Simulation summary

RPBE predicts that a 2D slab of nickel(II) telluride (in-plane ε_xx = ε_yy = +3.6%) has an electronic DOS in a window of about ±0.2 eV centered on the Fermi energy of 0.936 states/eV per atom. GFN1-xTB (tight binding) gives Si₅C₄Sn (R3m) (at 1.5 gigapascals) an electronic DOS in a window of about ±0.2 eV centered on the Fermi energy of 0.137 states/eV per atom. DFT (PBE) predicts that PtNiSi₂ (platinum nickel silicide) (Pmn2₁) (+3% [010] uniaxial strain) has an electronic DOS in a window of about ±0.2 eV centered on the Fermi energy of 0.282 states/eV per atom, an energy relative to the unstrained structure of 6.440 meV/atom and a σ (uniaxial, tension positive) of 4.713 GPa. LAK predicts that hexagonal PtSn has an electronic DOS in a window of about ±0.2 eV centered on the Fermi energy of 0.335 states/eV per atom and a ⟨v_F⟩ of 10.86 10⁵ m/s.